Pt(111) (clean surface), ordered monolayer of the alkyne C6H10 (R-C≡CH → RCC* + ½ H2, R = butyl), 5 molecules per nm², 1 per cell by rev-vdW-DF2 (remark: this kind of calculation missed its lab check) => monolayer thickness (from the uncoated surface's top atom to the molecules', not counting H) 6.0 Å
bare rutile TiO2(110), ordered monolayer of the sulfonic acid C10H5F17O3S (R-SO3H → RSO3* + H*, R = 1H,1H,2H,2H-perfluorodecyl, H* on a surface anion), 2.09 molecules per nm², 2 per cell by rev-vdW-DF2 (remark: this kind of calculation missed its lab check; sensitive to the slab's thickness) => monolayer thickness (from the uncoated surface's top atom to the molecules', not counting H) 9.2 Å
bare WC(0001), ending in W, ordered monolayer of the carboxylic acid C11H5F17O2 (R-COOH → RCOO* + ½ H2, R = 1H,1H,2H,2H-perfluorodecyl), 3.42 molecules per nm², 1 per cell by rev-vdW-DF2 (remark: this kind of calculation missed its lab check; a carboxylate has bent over, and binds through its carbon too) => monolayer thickness (from the uncoated surface's top atom to the molecules', not counting H) 13.4 Å